Simulation summary

DFT (PBEsol) run on tetragonal In1 La2 Pd3 Sn4 (space group P-4m2, #115), neutral missing palladium atom (5-fold site), 30-atom simulation cell finished: electronic DOS in a window of about ±0.4 eV centered on the Fermi energy = 0.458 states/eV per atom
HSE06 hybrid DFT run on cubic Cr4 Hf1 Nb1 (space group F-43m, #216) finished: electronic DOS in a window of about ±0.4 eV centered on the Fermi energy = 0.409 states/eV per atom
r2SCAN meta-GGA run on rutile-type IrO₂, calcium-for-iridium substitution, 1 in every 8 substituted finished: electronic DOS in a window of about ±0.4 eV centered on the Fermi energy = 0.523 states/eV per atom
r2SCAN+SOC run on tetragonal C4 Hf3 Zr1 (space group P4/mmm, #123), neutral missing zirconium atom, 32-atom simulation cell finished: electronic DOS in a window of about ±0.4 eV centered on the Fermi energy = 0.224 states/eV per atom
HSE06 hybrid DFT run on MoIr3 (space group P63/mmc), Rh substituting for Mo, 1 in 6 finished: electronic DOS in a window of about ±0.4 eV centered on the Fermi energy = 0.566 states/eV per atom
WC run on tetragonal Ba4 Ge1 P1 (space group P4/mmm, #123) (remark: doubtful: the average over energy may be far from the value at the Fermi level itself, and can even change the other way) finished: electronic DOS in a window of about ±0.4 eV centered on the Fermi energy = 0.986 states/eV per atom
mTASK run on tetragonal Ba4 Ge3 Mg4 Pb1 (space group I4mm, #107) finished: electronic DOS in a window of about ±0.4 eV centered on the Fermi energy = 0.039 states/eV per atom
OFR2 run on NbN (space group P-62m), Ti substituting for Nb (3-fold site), 1 in 18 finished: electronic DOS in a window of about ±0.4 eV centered on the Fermi energy = 0.112 states/eV per atom